Computed values

According to r2SCAN on HSE06 geometries, B on N's site next to B on N's site in h-BN (P63/mmc) (at the measured lattice, charge +1, spin 1/2, about Cs symmetry, nucleus: B with 2 N at 1.44 to 1.45 Å and 1 B at 1.79 Å, 1.79 Å from the atom with the most spin, mean of 2 alike) has a ¹¹B nuclear quadrupole coupling eQV_zz/h of 3.57 MHz and a Voronoi atomic spin population ρ of 0.004 electrons.